compound	case	theory	remark	result
Si₀.₅Ge₀.₅(100)-(2×1), with one H on each dimer atom	etch step (*Ge)(*GeH)(*Si)SiH + HF(g) → (*Ge)(*GeH)(*Si)SiF + H2(g) (HF replacing H), starting geometry around one Si atom: bonds of 1.49 Å (Si-H), 2.36 Å (Si-Si), 2.40 and 2.45 Å (Si-Ge), in a cell of 1.22 nm²	r²SCAN+rVV10	one random arrangement of the alloy	bond length of the newly formed Si–F bond in the product state 1.61 Å
α-cristobalite SiO2(101) with 4.9 single silanols per nm²	etch step (*O)3Si(SH) + HF(g) + H2O(g) → (*O)2SiF(SH) + *OH + H2O(g) (HF breaking the Si-O back bond, with H2O as the proton's relay), 1.63 nm² cell	r²SCAN+rVV10	-	d(Si–F) of the new bond in the product 1.61 Å; d(O–H) of the new bond in the product 0.96 Å
H/Si(110) at a coverage of one H on every top-layer Si atom	etch step (*Si)(*SiH)2Si(OH) + HF(g) → (*Si)(*SiH)SiF(OH) + *SiH2 (HF breaking the Si-Si chain bond), 1.25 nm² surface cell	r²SCAN+rVV10	-	d(Si–F) of the new bond in the product 1.63 Å; d(Si–H) of the new bond in the product 1.50 Å
amorphous Si3N4 with 4.3 NH2 and 4.3 NH per nm²	etch step (*N)3Si(NH2) + HF(g) → (*N)3SiF + NH3(g) (HF replacing NH2, with a neighbouring group of the surface as the proton's relay), at the Si that starts bonded to N at 1.73, N at 1.73, N at 1.79 and N at 1.79 Å, whose 1.73 Å bond breaks, 1.16 nm² cell	r²SCAN+rVV10	its edge-sharing tetrahedra may be unusually reactive; one patch of a glass that a learned potential made; one site of one small amorphous model; the surface is metastable, as it has a lower form	d(Si–F) of the new bond in the product 1.60 Å; d(N–H) of the new bond in the product 1.01 Å